DFT results

* Ni₄GeSi in P6̄: PBEsol calculated density 8.335 g/cm^3, mean nearest-neighbour (NN) spacing 2.335 Å, lattice parameter a 6.436 Å, c 5.590 Å, average distance from the Ni site to the atoms in its nearest-neighbour shell 2.471 Å
* gamma-copper(I) chloride, -2% [001] uniaxial strain: MACE-MPA-0 (machine-learned potential) lowest zone-centre optic mode frequency (negative when imaginary) 141.5 cm⁻¹
* Al₂FeLaO₆ in R32: MACE-MPA-0 (machine-learned potential) (remark: not the ground state; without LO-TO splitting) highest Γ-point phonon frequency 722 cm⁻¹
* YScInN3 in P3m1: PET-MAD-S 1.6 (machine-learned potential) volume 12.8 Å^3/atom